La2Sc2In2O in I4/mmm, point defect Pb(In), 1 in 10; PBEsol; electronic DOS in a window of about ±0.4 eV centered on the Fermi energy: 0.712 states/eV per atom
InAlS2 in C2/m; PBEsol; V/N: 24.7 Å³ per atom
YNi3Zn2 in Cmmm, neutral O interstitial, 36-atom cell, from the pure elements; SCAN+rVV10 (remark: doubtful: it includes the strain energy of another functional's geometry); E_form: -1.96 eV
NaNpCO5 in Pmn21, (100) surface, 4.9 Å film; PBEsol; surface energy σ: 0.70 J/m^2
Cu3Ge in P63/mmc, neutral Ge vacancy, 24-atom cell, Cu-rich; optPBE-vdW; E_form: 0.99 eV
Hg4SSe2Te in I-42m, point defect Se(S)[0], 32-atom cell, from the pure elements; r2SCAN+SOC (remark: doubtful: it includes the strain energy of another functional's geometry); E_form: -0.08 eV
MoIrO6 in P4/mnc, Os substituting for Ir, 1 in 4; HSE06 (remark: doubtful: the cell isn't fully relaxed); electronic DOS in a window of about ±0.4 eV centered on the Fermi energy: 0.227 states/eV per atom
(110)-oriented MgRhCuSn surface in F-43m, 6.7 Å film; PBEsol (remark: doubtful); electronic DOS in a window of about ±0.2 eV centered on the Fermi energy: 0.508 states/eV per atom
Ge3Si5 in P-4m2, point defect Va(Si)[0] (next to 4 Si), 32-atom cell; r2SCAN; average outward relaxation of the first-neighbor shell around the defect: -0.118 Å; maximum host-atom displacement: 0.147 Å
VRuCoSi3 in R3m, neutral H interstitial, 24-atom cell, from the pure elements; AM05 (remark: doubtful: it includes the strain energy of another functional's geometry); E_form: 0.14 eV
(11-20)-oriented FrK2H3 surface in P-3m1, 6.2 Å film; HSE06; film thickness t from the outermost nuclear positions: 4.702 Å; shortest interatomic distance d_min: 2.754 Å
(010)-oriented LiLa2ReO6 surface in P2_1/c, 11.3 Å film; HSE06; surface energy σ: 1.05 J/m^2